Calculated properties

amorphous SiO2 surface with an OH density of 4.1 nm⁻², reaction Mo(PhEt)2 → Mo(PhEt)* + PhEt (Mo(PhEt)2 = bis(ethylbenzene)molybdenum), in-plane cell area 1.45 nm², pressure of the gas 10 Pa; transition-state theory on HSE06-D3(BJ)//r2SCAN+rVV10 (remark: r2SCAN+rVV10 missed its lab check on sticking probabilities; a lower path may exist; from a constrained structure, not a true saddle; one patch of a glass that a learned potential made; the slab has a lower form; with estimated vibrations); lg(r_net / s⁻¹) per site, competing pathways excluded, T = 150 °C: -17.3; lg(r_net / s⁻¹) per site, competing pathways excluded, T = 250 °C: -14.2; lg(r_net / s⁻¹) per site, competing pathways excluded, T = 350 °C: -12.3; lg(r_net / s⁻¹) per site, competing pathways excluded, T = 450 °C: -10.9
amorphous Si3N4 film surface with NH2 and NH site densities of 4.3 and 4.3 nm⁻², respectively, reaction N-H* + SiH3(nBu) → N-SiH2(nBu)* + H2 (SiH3(nBu) = butylsilane), in-plane cell area 1.16 nm², pressure of the gas 10 Pa; transition-state theory on r2SCAN+rVV10 (remark: this method missed its lab check on sticking probabilities; its edge-sharing tetrahedra may be unusually reactive; one patch of a glass that a learned potential made; the slab has a lower form); lg(r_net / s⁻¹) per site, competing pathways excluded, T = 150 °C: -11.4; lg(r_net / s⁻¹) per site, competing pathways excluded, T = 250 °C: -9.5; lg(r_net / s⁻¹) per site, competing pathways excluded, T = 350 °C: -8.2; lg(r_net / s⁻¹) per site, competing pathways excluded, T = 450 °C: -7.3
amorphous Al2O3 surface with an OH density of 7.2 nm⁻², reaction [C2H5O]* + Ru(EtCp)2 → EtCp* + [C2H5O]Ru(EtCp) (Ru(EtCp)2 = bis(ethylcyclopentadienyl)ruthenium) at a full inhibitor layer of ethanol (bound by EtOH + OH* → C2H5O* + H2O; 5.4 per nm²), less one molecule per cell,, in-plane cell area 1.11 nm², pressure of the gas 10 Pa; transition-state theory on HSE06-D3(BJ)//r2SCAN+rVV10 (remark: not checked against measurements; a higher saddle may lie on the way; from a constrained structure, not a true saddle; one patch of a glass that a learned potential made; the products lie above the transition state; the slab has a lower form; with estimated vibrations); lg(r_net / s⁻¹) per site, competing pathways excluded, T = 150 °C: -46.6; lg(r_net / s⁻¹) per site, competing pathways excluded, T = 250 °C: -38.2; lg(r_net / s⁻¹) per site, competing pathways excluded, T = 350 °C: -32.5
amorphous HfO2 surface with an OH density of 6.7 nm⁻², reaction HfCl4 → HfCl3* + Cl* at a full inhibitor layer of butylamine (bound by BuNH2 + OH* → C4H10N* + H2O; 4.2 per nm²), in-plane cell area 1.19 nm², pressure of the gas 10 Pa; transition-state theory on HSE06-D3(BJ)//r2SCAN+rVV10 (remark: not checked against measurements; from a constrained structure, not a true saddle; one patch of a glass that a learned potential made; other bonds change too; the product can fall back, so it assumes a further step that takes 1 s; with estimated vibrations); lg(r_net / s⁻¹) per site, competing pathways excluded, T = 150 °C: 4.2; lg(r_net / s⁻¹) per site, competing pathways excluded, T = 250 °C: 4.1; lg(r_net / s⁻¹) per site, competing pathways excluded, T = 350 °C: 3.9
bare W(110), reaction [C7H5O]* + HfCp(NMe2)3 → NMe2* + [C7H5O]Hf(C5H5)(NMe2)2* (HfCp(NMe2)3 = (cyclopentadienyl)tris(dimethylamido)hafnium) at a full inhibitor layer of benzaldehyde (bound by benzaldehyde → C7H5O* + ½ H2; 2.0 per nm²), 1.48 nm² cell, gas at 10 Pa; transition-state theory on optB88-vdW//r2SCAN+rVV10 (remark: not checked against measurements; with estimated vibrations); lg(r_net / s⁻¹) per site, competing pathways excluded, T = 150 °C: -15.5; lg(r_net / s⁻¹) per site, competing pathways excluded, T = 250 °C: -13.9; lg(r_net / s⁻¹) per site, competing pathways excluded, T = 350 °C: -12.8
bare Mo(110), reaction MoO2Cl2 → MoO2Cl* + Cl* at a full inhibitor layer of butylphosphonic acid (bound by BuPO3H2 → PC4H10O3* + ½ H2; 5.9 per nm²), less one molecule per cell,, 1.54 nm² cell, gas at 10 Pa; transition-state theory on rev-vdW-DF2//r2SCAN+rVV10 (remark: not checked against measurements; from a constrained structure, not a true saddle; its electronic state is in doubt; other bonds change too; the adsorbed precursor is ionized, so this holds only at about one per cell; the product can fall back, so it assumes a further step that takes 1 s; the reference layer relaxed to a lower form; the top may be a constrained point on the way into the layer; with estimated vibrations); lg(r_net / s⁻¹) per site, competing pathways excluded, T = 250 °C: -10.0; lg(r_net / s⁻¹) per site, competing pathways excluded, T = 400 °C: -8.7; lg(r_net / s⁻¹) per site, competing pathways excluded, T = 550 °C: -9.6
bare Ru(0001) slab, reaction Hf(NMe2)4 → C8H23HfN4* + H* (by C-H scission; Hf(NMe2)4 = tetrakis(dimethylamido)hafnium) at a full inhibitor layer of pyridine (bound by pyridine → pyridine*; 2.5 per nm²), less one molecule per cell,, in-plane cell area 1.57 nm², pressure of the gas 10 Pa; transition-state theory on r2SCAN+rVV10 (remark: not checked against measurements; assumes that the H is carried off; other bonds change too; the inhibitors move aside, over an unknown barrier; with estimated vibrations); lg(r_net / s⁻¹) per site, competing pathways excluded, T = 150 °C: 4.1; lg(r_net / s⁻¹) per site, competing pathways excluded, T = 250 °C: 4.1; lg(r_net / s⁻¹) per site, competing pathways excluded, T = 350 °C: 3.6
bare TiN(100), reaction RuCp2 → Ru(C5H5)* + C5H5* (RuCp2 = bis(cyclopentadienyl)ruthenium), 1.16 nm² cell, gas at 10 Pa; transition-state theory on rev-vdW-DF2//r2SCAN+rVV10 (remark: this method missed its lab check on sticking probabilities; a structure isn't fully relaxed; with estimated vibrations); lg(r_net / s⁻¹) per site, competing pathways excluded, T = 150 °C: -18.3; lg(r_net / s⁻¹) per site, competing pathways excluded, T = 250 °C: -14.7; lg(r_net / s⁻¹) per site, competing pathways excluded, T = 350 °C: -12.3; lg(r_net / s⁻¹) per site, competing pathways excluded, T = 450 °C: -10.5